{"formula": "Al5InP2As4", "sg": "P3m1", "xc": "DFT-HSE06", "volume per atom [A^3/atom]": 23}